{"compound": "the reactant complex of the gas-phase abstraction Cu(P(CH3)3)(acac) + Cl → Cu(CH3C(O)CHC(CH2)O)(P(CH3)3) + HCl", "system": "doublet; acac: acetylacetonate", "method": "PW6B95-D3(BJ)//ωB97X-D3(BJ)", "remark": "not checked against measurements", "enthalpy at 298 K relative to the separated reactants [kJ/mol]": -236.8}
{"compound": "β-Si3N4(0001) terminated with 6.0 NH2 and 6.0 NH groups per nm²", "system": "reaction N-H* + ScCp3 → N-Sc(C5H5)2* + CpH (first ligand exchange), 1.50 nm² cell", "method": "HSE06-D3(BJ)//r2SCAN+rVV10 with a ωB97M-V cluster correction", "remark": "r2SCAN+rVV10 missed its lab check on barriers", "activation barrier (from the adsorbed state) [eV]": 1.74, "transition-state energy (relative to the separated reactants) [eV]": 0.66, "reverse barrier (from the adsorbed products) [eV]": 1.11, "overall barrier (largest rise from any state to a later one, desorption included) [eV]": 1.74}
{"compound": "InP", "space_group": "F-43m", "system": "ordered alloy with Sb on 1 of 8 P sites, neutral In8P7Sb cell of symmetry F-43m, in shear on (111) along [11-2], other stresses relaxed", "method": "r2SCAN", "true shear stress (at 21% shear strain) [GPa]": 3.49, "true shear stress (at 24.5% shear strain) [GPa]": 3.76, "true shear stress (at 28% shear strain) [GPa]": 3.95, "true shear stress (at 29.8% shear strain) [GPa]": 3.99, "true shear stress (at 31.5% shear strain) [GPa]": 3.99, "true shear stress (at 33.2% shear strain) [GPa]": 3.89}
{"compound": "monoclinic Ga2O3", "system": "vacancy–N complex (V_O–N_O), on the O site with 4 Ga neighbours at a mean 2.01 Å and the O site with 3 Ga neighbours at a mean 1.87 Å, net spin 1 μB at charge 0 and 0 μB at charge -1, in a metastable form at charge 0", "method": "HISS", "remark": "one charge is never the lowest (negative U); such values missed their lab check", "vertical emission energy if radiative (electron capture at charge 0) [eV]": 0.84, "vertical photoionization energy (electron release from charge -1) [eV]": 3.80}
{"compound": "gas-phase protolysis Rh(hfac)(CO)2 + HN(CH3)2 → Rh(N(CH3)2)(CO)2 + Hhfac", "system": "Hhfac: hexafluoroacetylacetone (enol), hfac: hexafluoroacetylacetonate", "method": "PBE0-D3(BJ)//ωB97X-D3(BJ)", "remark": "the same calculation in ωB97M-V missed its lab check on transition metals' reaction enthalpies", "reaction enthalpy at 298 K [kJ/mol]": 139.8}
{"compound": "monolayer MoS2 with O substituting for S at 2.9 per nm²", "system": "recoil ejection of Mo from the surface, kick along the outward normal to the Mo atom, which has 4 Mo-S and 2 Mo-O bonds to the surface and lies 1.66 Å below the highest atom, 1.40 nm² cell at 0 K, one trajectory after a recoil of 19.8 eV", "method": "r2SCAN molecular dynamics", "rise of the Mo (at 81.66 fs) [Å]": 3.52, "rise of the Mo (at 105.66 fs) [Å]": 4.05, "rise of the Mo (at 133.37 fs) [Å]": 4.54, "rise of the Mo (at 165.19 fs) [Å]": 5.01, "rise of the Mo (at 204.19 fs) [Å]": 5.51}
{"compound": "gas-phase reaction of CpNi(allyl) with BCl3 to give CpNiCl and BCl2CH2CHCH2", "method": "ωB97M-V//ωB97X-D3(BJ)", "remark": "spin-contaminated", "Eckart tunneling factor at the highest transition state (100 °C, singlet path)": 1, "Eckart tunneling factor at the highest transition state (200 °C, singlet path)": 1, "Eckart tunneling factor at the highest transition state (300 °C, singlet path)": 1, "Eckart tunneling factor at the highest transition state (400 °C, singlet path)": 1}
{"compound": "the aqueous conversion of [MoO2(C3H2O4)(C3H3O4)(H2O)]⁻ (octahedral, singlet, ligand bound by 3 carboxyl O, protonated at carboxyl O) to [MoO2(C3H3O4)2(OH)]⁻ (octahedral, singlet, ligand bound by 3 carboxyl O, protonated at carboxyl O ×2)", "system": "balanced by liquid water; ligand, in any protonation state: malonate", "method": "ωB97M-V/SMD//B3LYP-D4 with 12 explicit outer waters and a learned potential's vibrations", "remark": "not checked against measurements; unsure by about 10 kJ/mol", "standard Gibbs energy change at 25 °C [kJ/mol]": 5.0}
{"compound": "hexagonal VN", "space_group": "P-6m2, #187", "system": "Ga diffusion by exchange with a vacancy, on N's site, paired with a vacancy of N, rich limits set by the pure elements or spontaneous vacancies, ignoring other compounds", "method": "r2SCAN", "remark": "this method missed its lab check; a structure wasn't relaxed in its final electronic state; an upper bound; diffusion in real samples may be far faster", "activation energy of diffusion with equilibrium vacancies (V-rich) [eV]": 3.98, "activation energy of diffusion with equilibrium vacancies (N-rich) [eV]": 6.69}
{"compound": "amorphous In-Ga oxide (In:Ga = 1:2)", "system": "O atom (bonded to 2 In and 1 Ga at 1.82 to 2.12 Å), defect-free, quenched sample 4", "method": "HSE06 on r2SCAN geometries", "remark": "such values missed their lab check; a learned potential made the glass", "quadrupole coupling C_Q of ¹⁷O [MHz]": 5.23}
{"compound": "amorphous multicomponent oxide with In, Ga and Zn cations in a mole ratio of 1:2:1", "system": "O atom (neighbours Ga at 1.81 Å (which has 4 O), In at 2.01 Å (5 O), Zn at 2.48 Å (5 O)), defect-free, quenched sample 6, 1 eV broadening, energy scale calibrated to ZnO's measured peak", "method": "r2SCAN with half a core hole", "remark": "not checked against measurements; a learned potential made the glass", "peak cross-section of the O K-edge absorption (1st of 3 peaks) [Mb]": 0.88, "peak cross-section of the O K-edge absorption (2nd of 3 peaks) [Mb]": 1.05, "peak cross-section of the O K-edge absorption (3rd of 3 peaks) [Mb]": 0.46}
{"compound": "rock-salt MgO", "system": "Sc–Ga complex (Sc_Mg–Ga_Mg), charge +1, spin 1/2, about C2v symmetry, nucleus: Mg with 6 O at 2.08 to 2.11 Å, 4.13 Å from the atom with the most spin, mean of 2 alike", "method": "DD-PBE0 on HSE06 geometries", "remark": "this charge is never the stable one", "quadrupole coupling eQVzz/h of ²⁵Mg [MHz]": 0.59, "net spin on the atom (in its Voronoi cell) [electrons]": 0.006}